DFT results

r²SCAN+U predicts that PbCoOsO6 (lead cobalt osmium oxide) (P312) has an enthalpy of formation of -1.2 eV atom⁻¹.